Simulation summary

With r2SCAN meta-GGA, we obtain for the (411) twin boundary in θ-CuAl2 a largest interstitial void radius, measured to the nearest nucleus of 2.26 Å.
Calculations on the Σ13 (510)[001] symmetric tilt grain boundary in fluorite NiSi2 with r2SCAN meta-GGA (remark: a lower structure may exist) yield a largest interstitial void radius, measured to the nearest nucleus of 2.58 Å.
Calculations on the (32-53) TB in h.c.p. Zr with r2SCAN meta-GGA (remark: r2SCAN puts another bulk phase lower; a lower structure may exist; may depend on the cell's size) yield a largest interstitial void radius, measured to the nearest nucleus of 2.27 Å.
Calculations on the asymmetric (1 0 2)/(-4 3 -2) GB with 56° misorientation in MnP-type NiSi with r2SCAN meta-GGA (remark: a lower structure may exist) yield a largest interstitial void radius (void center to nearest nucleus) of 2.10 Å.